First-principles data

compound & case & theory & remark & Fermi level below the valence band edge (undoped host with as many holes in jellium) [eV] \\
\hline
thallium-doped SiGe (F-43m) with a dopant concentration of 7.3×10²⁰ atoms/cm³ (3.12% of the germanium replaced) & non-SOC calculation, ordered alloy host at its undoped r2SCAN lattice constants, periodic neutral impurity array & r2SCAN meta-GGA & not checked against measurements & 0.295 \\